First-principles data

the reaction C2H5* → CH3CH* + H* on N/Ti-terminated TiN(100) was studied in r²SCAN+rVV10//rev-vdW-DF2 (remark: not checked against measurements), where its ΔE of reaction with adsorbates at infinite separation equals 1.43 eV.
the surface step NbCl5* + H* ⟶ NbCl4* + HCl* on NbSi2(10-12) terminated by Si was studied in harmonic transition-state theory on r²SCAN+rVV10//rev-vdW-DF2 (remark: the same calculation in rev-vdW-DF2 missed its lab check on barriers; a lower path, on which other bonds change too, may exist), where its common logarithm of the rate constant of the forward reaction in s⁻¹ per site, at 200 °C and unit coverages equals -10.0, its common logarithm of the rate constant of the forward reaction in s⁻¹ per site, at 300 °C and unit coverages equals -5.9, its common logarithm of the rate constant of the forward reaction in s⁻¹ per site, at 400 °C and unit coverages equals -2.9 and its log10 of the reverse rate constant in s⁻¹ at 300 °C, per site at unit coverages equals 1.6.
Within HSE06 on r²SCAN geometries, an O atom (bonded to 2 In and 1 Ga at 1.84 to 2.17 Å) in amorphous phase of In-Ga-Zn-O with 2:2:1 cation stoichiometry (defect-free, quenched sample 4) (remark: such values missed their lab check; a learned potential made the glass) is found to have a ¹⁷O quadrupolar coupling constant C_Q of 4.59 MHz.
Sn_Rh in Rh(110) (site depth 4.0 Å) was studied in rev-vdW-DF2, where its Δz of Sn from the topmost clean-surface atoms (positive outward) equals -3.87 Å, its Sn off-centering distance equals 0.08 Å, its r(Sn–nearest Rh) equals 2.72 Å, its Bader charge on Sn equals 0.87 e and its largest shift in a host atom's position equals 0.10 Å.
an O vacancy holding one H in amorphous In-Ga oxide (In:Ga = 3:1) (16 sampled sites that can trap electrons, Fermi level at the conduction band minimum) was studied in r²SCAN (remark: a learned potential made the glass; not checked against measurements), where its percentage of sites whose stable charge state is +1 equals 100 %.
Within DD-PBE0, N occupying the oxygen site in underdense a-InGaZnO4 (ρ = 5.53 g cm⁻³) (at an O site originally bonded to Zn at 1.98 Å, In at 2.15 Å, In at 2.40 Å, In at 2.40 Å, Fermi level at the conduction band minimum, against ½N2 and ½O2) (remark: a learned potential made the glass; not checked against measurements, and a related check on crystals missed; one site in one model) is found to have an energy of formation for charge state +1 of 5.09 eV and an energy of formation for charge state -1 of 3.54 eV.
A C atom (bonded to 3 H and In; one of 3 alike) of intact adsorbed InMe3 on α-SiO2(0001) (quartz) with 9.7 geminal Si–OH groups per nm² (coverage 0.70 per nm²) was studied in r²SCAN+rVV10, where its length of the C–H bond equals 1.09 Å, its length of the C–In bond equals 2.18 Å and its height relative to the topmost heavy atom of the surface before adsorption equals 2.0 Å.
Si–N bond cleavage by F⁻ in the silicon nitride cluster model Si(OH)3-NH2 in aqueous solution (no further explicit waters, etchant at 1 mol/L, associative path) was studied in DLPNO-CCSD(T)/CBS//B3LYP-D4 plus ωB97M-V/SMD solvation (remark: this method missed its lab check; with so few waters the separated reactants lie too high, so the etchant seems too reactive; ωB97M-V's Si-N barriers are far below those from measured etch rates), where its Gibbs energy of activation at 25 °C taken as the largest increase from the reactants or any preceding minimum equals 56.9 kJ mol⁻¹ and its log10 k (Eyring, per bond, k in s⁻¹, 25 °C, 1 M etchant) equals 2.8.
Within r²SCAN, Al-doped ferroelectric HfO2 (Pca21, 12.5% cation substitution, 3.12% of O sites vacant for charge compensation) with dopants filling adjacent (001) cation planes one after another (stress-free, Hf28Al4O62 cell, single domain, axis 1 the long one and 3 along the polarization as counted from fluorite) (remark: not checked against measurements) is found to have a piezoelectric stress coefficient e33 of -1.10 C m⁻², a piezoelectric stress coefficient e31 of -2.17 C m⁻², a piezoelectric stress coefficient e32 of -1.23 C m⁻², a piezoelectric stress coefficient e15 of -0.42 C m⁻² and a piezoelectric stress coefficient e24 of 0.83 C m⁻².
A surface N atom (bonded to 2 H and Al, and to Al of the adsorbate; donating 2 H bonds to N; level with the adsorbate-free surface's top heavy atom) beside the adsorbed product of the step N-H* + AlCl3 → N-AlCl2* + HCl on AlN(10-10) fully covered with Al-NH2 and N-H groups (one NH2 per top Al, one H per top N) (coverage 1.08 per nm²) was studied in r²SCAN on r²SCAN+rVV10 geometries (remark: the product may have lower forms), where its Q_Bader of N (ground state) equals -1.76 e and its Bader atomic charge q(N) in the core-hole final state, hole charge counted equals -1.51 e.
initially clean MgO(100) with 11.4 adsorbed HBr molecules per nm² (1.41 nm² cell) was studied in HSE06//r²SCAN+rVV10 (remark: a rebuilt layer, which a real surface needn't reach), where its E_vac(modified) − E_vac(unmodified), each relative to the potential deep in the slab equals 2.60 eV.
Within PBE0-D3(BJ), the gas-phase reaction GaH2(OiPr) → GaH3 + Me2CO (remark: not checked against measurements; the saddle lies below the separated products) is found to have a ΔH^‡(298 K), single step of 104.5 kJ mol⁻¹ and a molar entropy of activation for one step at 298 K and 1 bar of -10 J/(mol K).
the reaction Ru(acac)(CO)* → Ru(acac)* + CO* on Ru/Si-terminated CsCl-type RuSi(110) (acac: acetylacetonate) was studied in r²SCAN+rVV10//rev-vdW-DF2 (remark: this method puts whole depositions too far uphill), where its ΔE of reaction with adsorbates at infinite separation equals 0.55 eV.
Within HISS + transition-state theory with a kT/h prefactor, O-vacancy defect near the interface of an amorphous HfO2 film on amorphous InGaZn4O7 (1.8 Å into the amorphous InGaZn4O7 from interface 1, total charge +1, reaction: H in the O vacancy → the vacancy + H on a nearby anion) (remark: one path at one site in one model; more than one step, with one saddle converged; the products have a lower arrangement; not checked against measurements) is found to have a common logarithm of the zero-point-corrected back-reaction rate in s⁻¹ at 125 °C of 1.5 and a common logarithm of the zero-point-corrected back-reaction rate in s⁻¹ at 400 °C of 6.4.
An O atom (bonded to 1 In and 2 Ga; 2.51 Å from the defect) at an O vacancy (charge 0; the missing O was bonded to 1 Ga and 2 Zn; nearest metals Ga at 1.5 Å, Zn at 1.6 Å, Zn at 1.7 Å, Zn at 3.2 Å and Ga at 3.3 Å) in amorphous phase of In-Ga-Zn-O with 1:1:2 cation stoichiometry was studied in HSE06 on r²SCAN geometries (remark: such values missed their lab check; a learned potential made the glass), where its ¹⁷O quadrupolar coupling constant C_Q equals 5.07 MHz.
Within r²SCAN-D4/SMD//B3LYP-D4 with no outer waters and a literature proton hydration energy, the deprotonation of aqueous [Au(NH3)3(H2O)]³⁺ to give [Au(NH3)3(OH)]²⁺ and H⁺ (remark: the same calculation in ωB97M-V/SMD missed its lab check; the method's mean absolute error on like measurements is 4.0 log units) is found to have a pKa (25 °C) of -10.8.